## TiN (100), bare, tricarbonyl(trimethylenemethane)ruthenium adsorbed on a full inhibitor layer of trimethoxy(phenyl)silane (bound by SiPh(OMe)3 → SiC8H11O2* + CH3O*; 1.1 per nm²), slab cell with a surface area of 1.78 nm²
transition-state theory on r²SCAN+rVV10 results
remark: not checked against measurements; the adsorbed precursor has a lower state, perhaps behind a barrier; with estimated vibrations
Arrhenius activation energy of molecular desorption (250 °C): 0.87 eV
log10 of the prefactor of molecular desorption in s⁻¹ (250 °C): 19.7
log10 of the rate constant of molecular desorption in s⁻¹ (150 °C): 9.3
log10 of the rate constant of molecular desorption in s⁻¹ (250 °C): 11.3
log10 of the rate constant of molecular desorption in s⁻¹ (350 °C): 12.6